First-principles data

* Zr₃HfSe₂Te₆ (No. 10): r2SCAN+rVV10 volume 30.0 Å³ per atom
* Al2S3 (Imm2): TASK electron effective mass 0.42 electron masses